Calculations on an O atom (bonded to 3 In; 3.12 Å from the defect) at an O vacancy (charge 0; the missing O was bonded to 3 In and 1 Ga; nearest metals In at 1.7 Å, In at 2.0 Å, Ga at 2.4 Å, In at 2.7 Å and In at 3.6 Å) in amorphous indium gallium oxide with an atomic In:Ga ratio of 3:1 with LAK on r²SCAN geometries (remark: such values missed their lab check; a learned potential made the glass) yield an electric quadrupole coupling constant C_Q of the O-17 nucleus of 4.57 MHz.
With hybrid DFT (HSE06), we obtain for an O–Li defect pair (ON–LiAl) in AlN (charge +1, spin 1, about Cs symmetry, nucleus: Al with 4 N at 1.87 to 1.92 Å, 1.92 Å from the atom with the most spin, mean of 2 alike) (remark: the isotropic part lacks core polarization) an aluminum-27 A-tensor principal value closest to zero of -9.95 MHz, an intermediate-magnitude principal value of the ²⁷Al hyperfine tensor of -12.7 MHz and a principal ²⁷Al hyperfine coupling of largest magnitude of -13.0 MHz.
Calculations on Ge-H bond breaking of GeH2(SiH3)-H, modeling SiGe, by water with the help of NH3 in aqueous medium (3 extra explicit H2O, [etchant] = 1 M, direct route, no adduct) with ωB97M-V/SMD//B3LYP-D4 (remark: this method missed its lab check) yield a complexation free energy at 25 °C (reactant complex minus separated reactants) of 30.5 kJ/mol, a ΔG‡ vs. separated reactants (Ge–O formation, Ge–H cleavage, 2 H transfers, 25 °C) of 146.8 kJ/mol and a Gibbs free energy of the product complex relative to the separated reactants at 25 °C of 28.5 kJ/mol.
With hybrid DFT (HSE06), we obtain for a Mg interstitial defect (Mg_i) in zircon (ZrSiO4) (remark: this charge state isn't settled) a dNN(Mg–O) at q = -1 of 1.88 Å.
Calculations on an O atom (bonded to 2 Ga and 2 Zn at 1.85 to 2.23 Å) in amorphous gallium zinc oxide with an atomic Ga:Zn ratio of 2:1 (quenched structure 3, no defects) with r²SCAN with semicore states (remark: such values missed their lab check; a learned potential made the glass) yield an electric quadrupole coupling constant C_Q of the O-17 nucleus of -3.98 MHz.
With DFT (PBEsol), we obtain for the band of the rock of CH3 bonded to Si (the 2nd highest in wavenumber of 4 such; 2 modes per cell) at the reacting site after the step SiMe3(NMe2) → SiMe3* + NMe2* on bare InP(110) (1.5 nm² cell) (remark: not checked against measurements; the product may have lower forms) an infrared band strength per cell for out-of-plane polarisation of 44 km/mol.
Calculations on an O atom (in Cl2HO3Si; bonded to H and O; accepting an H bond from O, donating an H bond to O) of the adsorbed product of the step O-SiHCl2* + O3 → O-SiCl2(OOOH)* (earlier: SiHCl3 binds at O-H and loses Cl as HCl) on OH-terminated α-cristobalite SiO2(101) bearing 4.9 single Si–OH groups per square nanometer (surface coverage 0.61 nm⁻²) with PBEsol ΔSCF on r²SCAN+rVV10 geometries (remark: not checked against measurements; the product may have lower forms; less sure, as electrons probably drifted into a level that the hole pulls down) yield an O 1s binding energy shift relative to O bonded to O in gas-phase O3 of -2.09 eV.
Calculations on a Si–Al defect pair (SiZr–AlZr) in baddeleyite (ZrO2) (charge 0, spin 1/2, about C1 symmetry, nucleus: O with 1 Si at 1.64 Å, 1 Al at 2.00 Å and 1 Zr at 2.23 Å, 4.25 Å from the atom with the most spin) with DD-PBE0 on HSE06 geometries (remark: a lower, rearranged state exists) yield an isotropic hyperfine parameter a for ¹⁷O of -3.24 MHz, an anisotropic ¹⁷O hyperfine coupling constant b (A∥ = a + 2b) of -4.18 MHz, an oxygen-17 quadrupole coupling constant (QCC) of 2.91 MHz and a spin density integrated over the atom's Voronoi cell of 0.023 electrons.
With r²SCAN + harmonic transition-state theory, we obtain for a regular Si-O bond near the interface of SiO2 on the polar faces of GaN (1.4 Å into the amorphous SiO2 from interface 2, the N face, (000-1), of GaN against SiO2, total charge 0, reaction: Si-O + H2 → Si-H + H-O) (remark: one path at one site in one model; the bonds that change differ from those named; may include a change elsewhere in the stack; only H's modes are counted; no tunnelling; not checked against measurements) a deuterium kinetic isotope effect (kH/kD) on the forward rate constant at 125 °C of 1.1, a deuterium kinetic isotope effect (kH/kD) on the forward rate constant at 400 °C of 1.6, a kinetic isotope effect on the reverse rate constant, kH/kD, at 125 °C of 3.5 and a kinetic isotope effect on the reverse rate constant, kH/kD, at 400 °C of 2.4.
Calculations on wurtzite AlN co-doped with Be (8.33% of cation sites) and Si (8.33% of cation sites) (0 GPa, one Al40Be4Si4N48 quasirandom supercell, spatially uniform +P to −P switching through P6_3/mmc) with DFT (r2SCAN) (remark: not checked against measurements) yield an energy barrier to polarisation reversal, ΔEb of 250.5 meV per formula unit, an energy of the polarization-reversed state with respect to the starting state, for a fixed dopant arrangement of -2.2 meV per formula unit and a Ps = ΔP/2 along the c axis of 137.5 μC cm⁻².
With ωB97X-D3(BJ), we obtain for gaseous AlCl2(iPr-amd) (name: dichloro(N,N'-diisopropylacetamidinato)aluminium) a Hirshfeld partial charge on aluminum of 0.44 e, a Hirshfeld charge q(Cl) per atom of -0.25 e and a Hirshfeld charge of the N,N'-diisopropylacetamidinate ligand of 0.07 e.
With DFT (r2SCAN), we obtain for an O atom (neighbours In at 2.08 Å (which has 5 O), In at 2.12 Å (3 O), In at 2.15 Å (6 O); 2.79 Å from the defect) at an O vacancy (charge 0; the missing O was bonded to 3 In; nearest metals In at 1.8 Å, In at 2.0 Å, In at 2.6 Å, In at 3.5 Å and In at 3.8 Å) in In2O3 in the amorphous state (remark: not checked against measurements; a learned potential made the glass; the structure isn't a minimum in HSE06; with the core hole its sign may differ) a ΔEB(O 1s, initial state) with respect to the pristine-film O average of -0.10 eV and a ΔEB(O 1s, initial state) with respect to the same site in the defect-free cell of 0.41 eV.